At the ωB97M-V//ωB97X-D3(BJ) level, the gas-phase ion-pair process e⁻ + AlH2(OH) → AlH2⁺ + OH⁻ + e⁻ (remark: not checked against measurements) shows a thermochemical threshold Eth(0 K) of 10.85 eV.